Simulation summary

We ran MACE-MPA-0 (machine-learned potential) on Ba3In2O3S3 (Imm2) and found that its cell volume per atom is 24.2 Å3/atom.